First-principles data

crystal & symmetry & case & functional & remark & result & experiment \\
\hline
InNZr$_{2}$ MAX phase & - & biaxially strained by -0.75% in the (0001) plane & PET-OMat-S (machine-learned potential) & without LO-TO splitting & highest Γ-point phonon frequency 507 cm-1 & - \\
tetragonal Au$_{3}$MgMo$_{2}$ & P4/mmm & with the lattice vectors of MgMo$_{2}$Rh$_{3}$ & DFT (PBEsol) & - & ρλ figure of merit for c-axis transport 21.92 10⁻¹⁶ Ω m² & - \\
tetragonal MgRhZr$_{2}$ & P4mm & at 6 GPa & PBEsol+SOC & - & near-Fermi-level density of states (DOS, window half-width ≈ 0.2 eV) 0.486 states/eV per atom & - \\
rhombohedral Au$_{2}$Mo$_{3}$V$_{3}$ & R32 & - & r2SCAN meta-GGA & - & theoretical density 11.41 g/cm^3; average nearest-neighbor distance ⟨d$_{NN}$⟩ 2.535 Å; lattice parameter a 7.003 Å; lattice constant c 8.577 Å; average Au-site bond length (12 nearest neighbors) 2.771 Å & - \\
Cr2NiPt5 & I4/mmm & - & rev-vdW-DF2 & doubtful: it includes the strain energy of another functional's geometry & formation energy referenced to the Pm$\bar{3}$m phases of CrPt$_{3}$ and CrNi$_{3}$ -11.18 meV per atom & - \\
tetragonal AgCuS$_{4}$Tl$_{2}$ & I$\bar{4}$ & - & DFT (PBEsol) & - & c$_{44}$ 27.14 GPa; Poisson's ratio from the Hill-averaged bulk and shear moduli 0.366; polycrystalline longitudinal sound velocity 3.703 km/s; polycrystalline shear wave velocity 1.704 km/s; θ$_{D}$ from elastic constants 200.2 K & - \\
orthorhombic CoLaSr & Cmcm & - & HSEsol & - & calculated energy band gap 0.00 eV & - \\
2H-silicon carbide & - & uniaxially strained by -0.8% along [1$\bar{1}$00] & r2SCAN meta-GGA & - & lattice parameter a 3.057 Å; lattice constant c 5.050 Å; theoretical density 3.242 g/cm^3; average nearest-neighbor distance ⟨d$_{NN}$⟩ 1.874 Å; minimum first-shell coordination distance d$_{min}$ of C 1.874 Å; longest C bond length in the first coordination shell 1.896 Å & unstrained SiC (2H wurtzite, P63mc): density 3.2 g/cm³ (single crystal, X-ray density, X-ray diffraction); unstrained SiC (2H, P63mc): a = 3.081, c = 5.037 Å (300 K) \\
GaAlNSb & R3m & - & rVV10 & doubtful: it includes the strain energy of another functional's geometry & formation energy -0.26 eV per atom & - \\
rhombohedral Ti$_{5}$W & R32 & - & r2SCAN meta-GGA & without LO-TO splitting & highest Γ-point phonon frequency 303 cm-1 & - \\
alpha-oxygen (O) & - & at 4.5 GPa & HSE06+D3 & - & largest local spin magnetic moment μ$_{spin}$ 0.831 μB & - \\
MgRhPtAu & Pmmm & - & DFT-LDA & doubtful: it includes the strain energy of another functional's geometry & formation energy -0.34 eV per atom & - \\
tetragonal Al$_{5}$CuNi$_{4}$ & P4/mmm & - & DFT (PBEsol) & - & formation energy -0.59 eV per atom & - \\
rhombohedral arsenic & - & uniaxially strained by -3% along [11$\bar{2}$0] & r²SCAN+D3(BJ) & - & theoretical density 5.702 g/cm^3; average nearest-neighbor distance ⟨d$_{NN}$⟩ 2.487 Å; minimum first-shell coordination distance d$_{min}$ of As 2.487 Å & unstrained As (grey, R-3m): density 5.73 g/cm³ (293 K) \\
PdNb2S4Se2 & C2/m & -1% uniaxial strain along [010] & rVV10 & - & lowest zone-center optical phonon frequency (negative if imaginary) 73.42 cm-1 & - \\
cubic AgCdCuSc & F$\bar{4}$3m & - & DFT (PBEsol) & without LO-TO splitting & highest Γ-point phonon frequency 219 cm-1 & - \\